Simulation summary

With r2SCAN + T-matrix and Boltzmann transport, we obtain for the N(As) defect in ZB AsGa (defect conc. 1E20/cm³, charge 0) (remark: this method missed its lab check) a mean rate of pure mass-difference scattering of phonons by defects at 0.5 THz of 0.0081 ns⁻¹, a mean rate of pure mass-difference scattering of phonons by defects at 1 THz of 0.14 ns⁻¹, a mean rate of pure mass-difference scattering of phonons by defects at 1.5 THz of 0.80 ns⁻¹, a mean rate of pure mass-difference scattering of phonons by defects at 2 THz of 4.1 ns⁻¹, a mean rate of pure mass-difference scattering of phonons by defects at 3 THz of 20 ns⁻¹ and a mean rate of pure mass-difference scattering of phonons by defects at 4 THz of 7.0 ns⁻¹.
With r2SCAN+rVV10//rev-vdW-DF2, we obtain for the reaction Al(acac)(CH3)2* → Al(CH3)2* + acac* on Rh(211) (acac: acetylacetonate) (remark: the same calculation in rev-vdW-DF2 missed its lab check; only an estimate, as no saddle converged; the slab's lower magnetic state isn't used) a barrier height from the adsorbed reactant to the transition state of 0.72 eV and a transition-state level on the energy profile, with the gas-phase reactant as zero of -2.11 eV.
With HSE06, we obtain for the Mn(Si) defect in α-N4Si3 (Wyckoff position 6c, coordinated by 4 N at an average distance of 1.74 Å) (remark: this method missed its lab check on levels) a ZPL position for hole capture by a center of charge -2 of 3.31 eV, a relaxation energy for hole capture in charge state -2 of 0.86 eV, an average phonon energy for hole capture in charge state -2 of 95 meV, a HR factor S, lower limit (h⁺ capture, charge state -2) of 9.0, a classical hole capture barrier from the configuration coordinate diagram (initial charge -2) of 1.75 eV and a free-to-bound emission peak (radiative hole capture, initial q = -2) of 2.45 eV.
Calculations on an N atom (bonded to 2 C and Hf, and to Ga of the surface) of intact adsorbed HfCp(NMe2)3 on bare, unpassivated amorphous InGaZnO4 (coverage 0.86 × 10¹⁴ cm⁻²) with r2SCAN ΔSCF on r2SCAN+rVV10 geometries (remark: its lab check passed, but had no case like this; one small patch, and a learned potential made the glass) yield a N 1s BE (vs. E_vac of the adsorbate-free surface, one-point calibration to experiment) of 404.13 eV.
Calculations on scandium- and fluorine-doped HfO2 in the nonpolar Pbcn o-phase (6.25% of cation sites and 3.12% of anion sites, respectively) (stress-free, Hf30Sc2O62F2 SQS supercell, one configuration) with LDA (remark: not checked against measurements) yield a minimum pseudocubic lattice parameter of 4.880 Å, an intermediate pseudocubic lattice constant of 5.151 Å and a longest cell edge in the pseudocubic setting of 5.643 Å.
With r2SCAN+rVV10//rev-vdW-DF2, we obtain for the reaction CHCHCC* → C2H2* + C2* on Mo(111) (remark: not checked against measurements) an energy change of the surface reaction, each species adsorbed on its own of -0.75 eV.
With r2SCAN, we obtain for Mn on Al's site in zinc-blende AlAs (space group F-43m) a Bader charge on Mn for defect charge state q = 0 of 0.95 e and a Bader charge on Mn for defect charge state q = -1 of 0.95 e.
Calculations on the S_Si defect 2.6 Å beneath the Si-terminated MnP-type RhSi(011) surface (unit cell with b < a < c) with BEEF-vdW on rescaled rev-vdW-DF2 geometries (remark: the same calculation in rev-vdW-DF2 missed its lab check on pure metals) yield an E_f(S_Si) referenced to H2S(g) − H2(g) and solid Si of 1.73 eV.
Calculations on the reaction Ni(tmeda)(CH3)Cl* + H* → Ni(tmeda)Cl* + CH4* on Al/Ni-terminated NiAl(110) (tmeda: tetramethylethylenediamine) with r2SCAN+rVV10//rev-vdW-DF2 (remark: this method puts whole depositions too far uphill; a bond is so stretched that an adsorbate may be little more than its pieces) yield an energy change of the surface reaction, each species adsorbed on its own of -1.15 eV.
Calculations on the gas-phase unimolecular decomposition of the WF5(NCO) cation to the WF5 cation and neutral NCO with ωB97M-V//ωB97X-D3(BJ) (remark: not checked against measurements) yield a dissociation energy D_0 of 1.48 eV.
Calculations on the gas-phase dissociative electron attachment e⁻ + IrMe(CO) → Ir(CO) + CH3⁻ with r2SCAN-D4//ωB97X-D3(BJ) (remark: not checked against measurements) yield a thermodynamic threshold (T = 0 K) of 2.49 eV.
Calculations on W(CO)6 adsorbed on OH-terminated amorphous HfO2 (6.7 OH nm⁻²) (non-dissociative adsorption, θ = 0.84 nm⁻²) with r2SCAN+rVV10 (remark: one small patch, and a learned potential made the glass) yield a slab deformation energy of 0.02 eV, an E_def(adsorbate) of 0.02 eV, an adsorbate-slab interaction energy, excluding deformation energies of -0.79 eV and an Ec^nl contribution to E_ads of -0.52 eV.
Calculations on InP (F-43m) with Si on 3.7% of the P sites (7.3×10²⁰ cm⁻³) (periodic array of neutral dopants, at the undoped r2SCAN+rVV10 lattice, no spin-orbit coupling) with LAK on r2SCAN geometries (remark: not checked against measurements) yield a shift of the valence band maximum on doping, referenced to the host atomic cores of 0.209 eV, an unfolded spectral weight of the valence band maximum of 78 %, a Si character at the top of the valence band of 9.9 %, a dopant-induced CB edge shift (host-core reference) of 0.081 eV, a remaining spectral weight at the bottom of the conduction band of 96 % and a silicon character of the conduction band edge of 0.7 %.
Calculations on a neutral Sn atom on Si's site in clean Si(001)-(2×1) surface, εxx = εyy = −1.5% (periodic surface cell, 2.29 nm²) with rev-vdW-DF2//r2SCAN+rVV10 (remark: r2SCAN+rVV10 missed its lab check) yield an E_seg, 9th → 1st (outermost) layer (negative if favorable) of -1.16 eV, an E_seg, 9th → 2nd layer (negative if favorable) of -0.36 eV, an E_seg(9→3), inter-row site, negative = favourable of -0.32 eV, a segregation energy from layer 9 to layer 3 (beneath a dimer row), negative if favorable of -0.20 eV, a ΔE_seg (L9 → L4, trough site between dimer rows), <0 favourable of -0.24 eV and a layer-9-to-layer-4 segregation energy, beneath-dimer-row position, negative values favour segregation of 0.08 eV.
With PBEsol, we obtain for layered hexagonal phase of GaN with a scandium cation fraction of 66.7%, constrained to stay flat (stress-free, Sc32Ga16N48 SQS supercell, one configuration) a unit-cell parameter a of 3.579 Å and a cell parameter c of 4.475 Å.
Calculations on Al(iPr-amd)(CH3)2 adsorbed on Cu(111) (iPr-amd: N,N'-diisopropylacetamidinate) with r2SCAN+rVV10//rev-vdW-DF2 (remark: the same calculation in rev-vdW-DF2 missed its lab check on binding energies) yield a harmonic free energy of adsorption at 10 Pa and 200 °C of 0.20 eV, a harmonic free energy of adsorption at 10 Pa and 300 °C of 0.49 eV and a harmonic free energy of adsorption at 10 Pa and 400 °C of 0.78 eV.